Calculated properties

| compound | system | method | remark | Bader charge of Ir (ground state) [e] | Bader charge of Ir (with the core hole, counting its charge) [e] | range of the initial-state Ir 4f7/2 shifts over the like atoms (highest less lowest) [eV] |
|---|---|---|---|---|---|---|
| pristine Ir(111) | surface Ir atom (bonded to 9 Ir, and to Zn of the adsorbate; level with the adsorbate-free surface's top heavy atom; one of 3 alike) beside the adsorbed product of the step ZnEt* → Zn* + Et* (earlier: ZnEt2 dissociates at its bond to Et), coverage 0.98 per nm² | r2SCAN on r2SCAN+rVV10 geometries | the product may have lower forms | -0.17 | -0.32 | 0.05 |